{"compound": "hexagonal GaYO3", "space_group": "P63cm", "method": "r²SCAN", "density [g cm⁻³]": 5.58, "formation energy with respect to competing phases [meV/atom]": 38, "energy of cohesion [eV/atom]": 6.09}
{"compound": "NiCo3", "space_group": "Pm-3m", "method": "r²SCAN", "density [g cm⁻³]": 9.14, "formation energy with respect to competing phases [meV/atom]": 14, "energy of cohesion [eV/atom]": 4.72, "DOS at EF [per eV per atom]": 0.73}
{"compound": "Bi2MnCa", "space_group": "P4/nmm", "method": "r2SCAN+rVV10", "density [g cm⁻³]": 7.70, "formation energy with respect to competing phases [meV/atom]": -21, "energy of cohesion [eV/atom]": 3.20, "DOS at EF [per eV per atom]": 0.23}
{"compound": "PtCu4", "space_group": "I4/m", "method": "r²SCAN", "density [g cm⁻³]": 12.13, "formation energy with respect to competing phases [meV/atom]": 19, "energy of cohesion [eV/atom]": 4.36, "DOS at EF [per eV per atom]": 0.31}
{"compound": "GaInSe3", "space_group": "Cc", "method": "r2SCAN+rVV10", "density [g cm⁻³]": 5.19, "formation energy with respect to competing phases [meV/atom]": 15, "energy of cohesion [eV/atom]": 3.44}
{"compound": "Fe2CoPt", "space_group": "P4/mmm", "method": "r²SCAN", "density [g cm⁻³]": 11.98, "formation energy with respect to competing phases [meV/atom]": 62, "energy of cohesion [eV/atom]": 5.14, "DOS at EF [per eV per atom]": 0.46}
{"compound": "Cd2Sc2O", "space_group": "Fd-3m", "method": "r2SCAN+rVV10", "density [g cm⁻³]": 5.56, "formation energy with respect to competing phases [meV/atom]": 75, "energy of cohesion [eV/atom]": 4.22, "DOS at EF [per eV per atom]": 0.48}
{"compound": "ScSbO4", "space_group": "I-4m2", "method": "r²SCAN", "density [g cm⁻³]": 4.80, "formation energy with respect to competing phases [meV/atom]": 46, "energy of cohesion [eV/atom]": 5.50}
{"compound": "CoMn3TaSc", "space_group": "P213", "method": "r²SCAN", "density [g cm⁻³]": 8.32, "formation energy with respect to competing phases [meV/atom]": 85, "energy of cohesion [eV/atom]": 4.50, "DOS at EF [per eV per atom]": 0.32}
{"compound": "CuAsTe", "space_group": "Pnma", "method": "r²SCAN", "density [g cm⁻³]": 5.96, "formation energy with respect to competing phases [meV/atom]": -5, "energy of cohesion [eV/atom]": 3.08, "DOS at EF [per eV per atom]": 0.18}
{"compound": "TaSb", "space_group": "P-6m2", "method": "r²SCAN", "density [g cm⁻³]": 11.96, "energy of cohesion [eV/atom]": 5.23, "DOS at EF [per eV per atom]": 0.151}
{"compound": "Ti2Ta2O9", "space_group": "C2/m", "method": "r²SCAN", "density [g cm⁻³]": 6.13, "energy of cohesion [eV/atom]": 7.08}
{"compound": "Bi2Mg2Ca", "space_group": "P-3m1", "method": "r²SCAN", "density [g cm⁻³]": 5.59, "formation energy with respect to competing phases [meV/atom]": -92, "energy of cohesion [eV/atom]": 2.72, "measured": "density = 5.8 g/cm³ (Al2CaSi2 type, direct density measurement)"}
{"compound": "KNbB2O6", "space_group": "R-3", "method": "r²SCAN", "density [g cm⁻³]": 3.31, "formation energy with respect to competing phases [meV/atom]": 20, "energy of cohesion [eV/atom]": 6.35}
{"compound": "TlCu3In6GeTe13", "space_group": "R3", "method": "r2SCAN+rVV10", "density [g cm⁻³]": 5.93, "formation energy with respect to competing phases [meV/atom]": 37, "energy of cohesion [eV/atom]": 3.11}
{"compound": "KNaGa2Sb8", "space_group": "Pmn21", "method": "r2SCAN+rVV10", "density [g cm⁻³]": 5.19, "formation energy with respect to competing phases [meV/atom]": 5, "energy of cohesion [eV/atom]": 2.80}
{"compound": "bismuth sulfide (Bi2S3)", "space_group": "P-3m1", "method": "r2SCAN+rVV10", "density [g cm⁻³]": 6.44, "formation energy with respect to competing phases [meV/atom]": 34, "energy of cohesion [eV/atom]": 3.26, "measured": "Bi2S3 (Pnma): density = 6.73 g/cm³, cohesive energy = 1393.7 kJ/mol (298 K, standard enthalpy of atomisation)"}
{"compound": "Mg2As2Te2S3", "space_group": "P-3m1", "method": "r2SCAN+rVV10", "density [g cm⁻³]": 4.56, "formation energy with respect to competing phases [meV/atom]": 63, "energy of cohesion [eV/atom]": 3.40}
{"compound": "ZnCsBrCl2", "space_group": "Pnma", "method": "r2SCAN+rVV10", "density [g cm⁻³]": 3.70, "formation energy with respect to competing phases [meV/atom]": 34, "energy of cohesion [eV/atom]": 3.01}
{"compound": "Nb2CSe2", "space_group": "P-3m1", "method": "r2SCAN+D4", "density [g cm⁻³]": 6.75, "formation energy with respect to competing phases [meV/atom]": 9, "DOS at EF [per eV per atom]": 0.20}
{"compound": "Cu2LiSb", "space_group": "I4/mmm", "method": "r²SCAN", "density [g cm⁻³]": 7.07, "formation energy with respect to competing phases [meV/atom]": 125, "energy of cohesion [eV/atom]": 3.12, "DOS at EF [per eV per atom]": 0.11}
{"compound": "La2O4", "space_group": "Immm", "method": "r²SCAN", "density [g cm⁻³]": 5.73, "formation energy with respect to competing phases [meV/atom]": 78, "energy of cohesion [eV/atom]": 6.27}
{"compound": "AcKS2", "space_group": "P4/mmm", "method": "r2SCAN+rVV10", "density [g cm⁻³]": 5.16, "formation energy with respect to competing phases [meV/atom]": 206, "energy of cohesion [eV/atom]": 4.71}
{"compound": "strontium nickelate (SrNiO3)", "space_group": "C2/m", "method": "r2SCAN+U+rVV10", "density [g cm⁻³]": 5.68, "formation energy with respect to competing phases [meV/atom]": 44}
{"compound": "LiY2Au6", "space_group": "I4/mmm", "method": "r²SCAN", "density [g cm⁻³]": 12.80, "energy of cohesion [eV/atom]": 4.06, "DOS at EF [per eV per atom]": 0.29}
{"compound": "Ti8C4N3", "space_group": "C2/m", "method": "r²SCAN", "density [g cm⁻³]": 5.01, "formation energy with respect to competing phases [meV/atom]": 30, "energy of cohesion [eV/atom]": 6.87, "DOS at EF [per eV per atom]": 0.29}
{"compound": "Sn2ThN", "space_group": "P4/nmm", "method": "r²SCAN", "density [g cm⁻³]": 8.43, "formation energy with respect to competing phases [meV/atom]": 42, "energy of cohesion [eV/atom]": 5.29, "DOS at EF [per eV per atom]": 0.24}
{"compound": "Ru2Ca2O7", "space_group": "P21", "method": "r²SCAN", "density [g cm⁻³]": 4.99, "formation energy with respect to competing phases [meV/atom]": 15, "energy of cohesion [eV/atom]": 5.30}
{"compound": "AlNaGe3", "space_group": "Pnma", "method": "HSE06+D3", "density [g cm⁻³]": 4.36, "formation energy with respect to competing phases [meV/atom]": 66}
{"compound": "technetium mononitride (TcN)", "space_group": "F-43m", "method": "r2SCAN+rVV10", "density [g cm⁻³]": 7.92, "formation energy with respect to competing phases [meV/atom]": 165, "energy of cohesion [eV/atom]": 5.75, "DOS at EF [per eV per atom]": 0.43}
{"compound": "AlMg2LiS4", "space_group": "I-42m", "method": "r²SCAN", "density [g cm⁻³]": 2.05, "formation energy with respect to competing phases [meV/atom]": 18, "energy of cohesion [eV/atom]": 4.11}
{"compound": "SiB4P3", "space_group": "P-43m", "method": "r²SCAN", "density [g cm⁻³]": 2.86, "formation energy with respect to competing phases [meV/atom]": 158, "energy of cohesion [eV/atom]": 5.19, "DOS at EF [per eV per atom]": 0.27}